bare W(110), ordered monolayer of the carboxylic acid C19H38O2 (R-COOH → RCOO* + ½ H2, R = octadecyl), 4.72 molecules per nm², 1 per cell | optB88-vdW on rev-vdW-DF2 geometries (remark: not checked against measurements) | reaction energy per molecule relative to the uncoated surface and gas-phase molecules (negative = favorable): -4.37 eV